Simulation summary

formula & system & functional & pre-kick H-As surface-attachment bond length [angstrom] & q(H) of the kicked atom (Bader partitioning, before recoil) [e] & avg. Bader charge (bonded As neighbors, pre-kick) [e] \\
\hline
GaAs(100)-(2×2), ending in As dimers with one H each & recoil ejection of H from the surface, hydrogen at the very top of the slab, attached through 1 H–As bond, recoiling perpendicularly outward, 0 K, 1.28 nm² cell & DFT-r2SCAN & 1.51 & -0.20 & -0.09 \\